First-principles data

[LAK on r²SCAN geometries] amorphous oxide of In and Ga in the atomic ratio 1:2, O atom (bonded to 3 In and 1 Ga; 2.53 Å from the defect) at an O vacancy holding one H (charge +1; as H on metal; the missing O was bonded to 1 In and 2 Ga; nearest metals Ga at 1.7 Å, In at 2.2 Å, Ga at 2.4 Å, In at 3.2 Å and Ga at 3.6 Å) (remark: such values missed their lab check; a learned potential made the glass): C_Q(¹⁷O) = 3.82 MHz
[harmonic transition-state theory on RPBE//rev-vdW-DF2] reaction Rh(EtCp)(cod)* → Rh(cyclo[CCH2CH2CHCHCH2CH2CH])(EtCp)* + H* on Rh(211), cod: 1,5-cyclooctadiene (remark: an adsorbate's ring lies on the surface, and has nearly left its metal): 300 °C reverse rate constant per site at unit coverages, log10(k/s⁻¹) = -3.7